Calculated properties

transition-state theory on HSE06-D3(BJ)//r2SCAN+rVV10 run on α-cristobalite SiO2(101) surface with a single-silanol density of 4.9 nm⁻², reaction O-Co(iPr-amd)* + HCOOH → O-Co(O2CH)* + HiPr-amd (co-reactant's ligand exchange; following O-H* + Co(iPr-amd)2 → O-Co(iPr-amd)* + HiPr-amd; the grafted Co is bonded to one O and one OH of the surface; iPr-amd = N,N'-diisopropylacetamidinato), 1.63 nm² surface cell (remark: r2SCAN+rVV10 missed its lab check on barriers; a lower path may exist; the products lie above the transition state; the reference surface isn't in its lowest form; the reference surface relaxed to a lower form) finished: log10 of the rate constant in s⁻¹ from the adsorbed state at 100 °C = 10.6, log10 of the rate constant in s⁻¹ from the adsorbed state at 200 °C = 11.1, log10 of the rate constant in s⁻¹ from the adsorbed state at 300 °C = 11.5, log10 of the rate constant in s⁻¹ from the adsorbed state at 400 °C = 11.7
transition-state theory on HSE06-D3(BJ)//r2SCAN+rVV10 with a CCSD(T) cluster correction run on otherwise passivated Si(110):H surface, reaction GeCl3* + H* → GeCl2* + HCl(g) (elimination from an adsorbed fragment; the group's Cl leaves with the other site's H, and its Ge atom bonds to that site) at two bonded surface atoms (Ge-GeCl3 and Ge-H), 1.25 nm² supercell (remark: not checked against measurements; the saddle may be that of another motion) finished: barrier-crossing rate constant at 400 °C expressed as log10(k/s⁻¹) = -1.7, barrier-crossing rate constant at 600 °C expressed as log10(k/s⁻¹) = 2.0, barrier-crossing rate constant at 800 °C expressed as log10(k/s⁻¹) = 4.4, barrier-crossing rate constant at 1000 °C expressed as log10(k/s⁻¹) = 6.0
transition-state theory on HSE06-D3(BJ)//r2SCAN+rVV10 run on hydroxylated α-Al2O3(0001) (15.3 bridging OH nm⁻²), reaction O-SiHCl2* + H2O → O-SiHCl(OH)* + HCl (co-reactant's ligand exchange; following O-H* + SiHCl3 → O-SiHCl2* + HCl; the grafted Si is bonded to one O of the surface), 1.37 nm² supercell (remark: r2SCAN+rVV10 missed its lab check on barriers) finished: log10 of the rate constant (s⁻¹) for reaction from the adsorbed state at 300 °C = 7.8, log10 of the rate constant (s⁻¹) for reaction from the adsorbed state at 400 °C = 8.4
transition-state theory on rev-vdW-DF2//r2SCAN+rVV10 run on hydroxylated m-HfO2(-111) with 2.3 terminal and 2.3 bridging OH per nm², reaction O-H* + Ge2H6 → O-GeH3* + GeH4 (first ligand exchange; GeH3 = germyl), 1.31 nm² supercell (remark: r2SCAN+rVV10 missed its lab check on barriers) finished: log10 of the rate constant (s⁻¹) for reaction from the adsorbed state at 300 °C = 2.2, log10 of the rate constant (s⁻¹) for reaction from the adsorbed state at 400 °C = 3.6
transition-state theory on ωB97M-V//r2SCAN+rVV10 run on hydroxylated hexagonal La2O3(0001) (10.0 OH nm⁻²), reaction O-H* + O-Ti(NMe2)3* → (O)2Ti(NMe2)2* + HNMe2 (later ligand exchange; following O-H* + Ti(NMe2)4 → O-Ti(NMe2)3* + HNMe2; the grafted Ti is bonded to one O and one OH of the surface), 1.20 nm² surface cell (remark: r2SCAN+rVV10 missed its lab check on barriers) finished: decadic logarithm of the kinetic constant for passing over the barrier, k in s⁻¹, at 100 °C = 9.6, decadic logarithm of the kinetic constant for passing over the barrier, k in s⁻¹, at 200 °C = 10.3, decadic logarithm of the kinetic constant for passing over the barrier, k in s⁻¹, at 300 °C = 10.7, decadic logarithm of the kinetic constant for passing over the barrier, k in s⁻¹, at 400 °C = 11.1
transition-state theory on rev-vdW-DF2//r2SCAN+rVV10 run on otherwise H-covered 3C-SiC(001)-2×1, reaction SiH3* → SiH2* + H* (decomposition of an adsorbed fragment; the group's H moves to a surface Si atom that is bonded to its site) at the two atoms of one dimer (Si-SiH3 and bare Si), 1.52 nm² cell (remark: r2SCAN+rVV10 missed its lab check on barriers) finished: decadic logarithm of the kinetic constant for passing over the barrier, k in s⁻¹, at 1100 °C = 9.4, decadic logarithm of the kinetic constant for passing over the barrier, k in s⁻¹, at 1350 °C = 9.9, decadic logarithm of the kinetic constant for passing over the barrier, k in s⁻¹, at 1600 °C = 10.4
transition-state theory on HSE06-D3(BJ)//r2SCAN+rVV10 run on H/Si(100)-(2×1) with one H at each end of every dimer, reaction Si-H* + Pt(acac)2 → Si-Pt(acac)* + Hacac (ligand exchange on a hydrogen-ended surface), 1.18 nm² supercell (remark: not checked against measurements; a higher saddle may lie on the way; crowded by its periodic images) finished: log10 of the rate constant (s⁻¹) for reaction from the adsorbed state at 100 °C = -3.2, log10 of the rate constant (s⁻¹) for reaction from the adsorbed state at 200 °C = 0.2, log10 of the rate constant (s⁻¹) for reaction from the adsorbed state at 300 °C = 2.4, log10 of the rate constant (s⁻¹) for reaction from the adsorbed state at 400 °C = 3.9
transition-state theory on r2SCAN+rVV10 run on bare monoclinic ZrO2(-111), reaction TiCl3* → TiCl2* + Cl* (further dissociation; following TiCl4 → TiCl3* + Cl*; the grafted Ti is bonded to two O of the surface), 1.33 nm² cell (remark: not checked against measurements) finished: decadic logarithm of the kinetic constant for passing over the barrier, k in s⁻¹, at 100 °C = 11.5, decadic logarithm of the kinetic constant for passing over the barrier, k in s⁻¹, at 200 °C = 11.7, decadic logarithm of the kinetic constant for passing over the barrier, k in s⁻¹, at 300 °C = 11.8, decadic logarithm of the kinetic constant for passing over the barrier, k in s⁻¹, at 400 °C = 11.9
transition-state theory on HSE06-D3(BJ)//r2SCAN+rVV10 run on β-Si3N4(0001) terminated with 6.0 NH2 and 6.0 NH groups per nm², reaction N-SiH(NH2)(NMe2)* + NH3 → N-SiH(NH2)2* + HNMe2 (co-reactant's ligand exchange; following N-H* + SiH(NMe2)3 → N-SiH(NMe2)2* + HNMe2 and then N-SiH(NMe2)2* + NH3 → N-SiH(NH2)(NMe2)* + HNMe2; the grafted Si is bonded to one NH of the surface), 1.50 nm² supercell (remark: r2SCAN+rVV10 missed its lab check on barriers) finished: log10 of the rate constant (s⁻¹) for reaction from the adsorbed state at 300 °C = -1.2, log10 of the rate constant (s⁻¹) for reaction from the adsorbed state at 400 °C = 0.6
transition-state theory on r2SCAN+rVV10 run on H-terminated InN(0001) apart from the reaction site, reaction B(C2H5)3(g) + NH2* → NH(B(C2H5)2)* + C2H6(g) (exchange with a surface group; the two bonds swap partners) at a surface In atom, H on 3 of every 4 surface atoms, including a neighbouring In, 1.30 nm² slab cell (remark: not checked against measurements; the surface rearranged as it relaxed) finished: log10[k(400 °C)/s⁻¹], starting from an intermediate = 3.6, log10[k(550 °C)/s⁻¹], starting from an intermediate = 5.3, log10[k(700 °C)/s⁻¹], starting from an intermediate = 6.5
transition-state theory on rev-vdW-DF2//r2SCAN+rVV10 run on otherwise clean α phase of the c(4×4) reconstruction of GaAs(001), reaction AsH2C(CH3)3(g) + CH3* → AsHC(CH3)3* + CH4(g) (exchange with a surface group; the molecule's H atom bonds to the surface group's C atom, and the rest of the molecule stays on the surface) at a surface Ga atom, neighbouring As bonded to H, the block's central dimer, 1.28 nm² in-plane cell (remark: not checked against measurements) finished: log10 of the rate constant in s⁻¹ from the adsorbed state at 400 °C = 1.9, log10 of the rate constant in s⁻¹ from the adsorbed state at 550 °C = 3.9, log10 of the rate constant in s⁻¹ from the adsorbed state at 700 °C = 5.2
transition-state theory on RPBE//r2SCAN+rVV10 run on H-covered Ge(111) with one adatom bound to each topmost Ge, etch step (*Ge)GeF3 → *GeF + GeF2(g) (GeF2 leaving; once the site has reacted with 2 HF), 1.25 nm² surface cell (remark: r2SCAN+rVV10 missed its lab check on barriers) finished: lg(k/s⁻¹) for surmounting the energy barrier at 25 °C = 2.0, lg(k/s⁻¹) for surmounting the energy barrier at 250 °C = 7.1, lg(k/s⁻¹) for surmounting the energy barrier at 600 °C = 9.8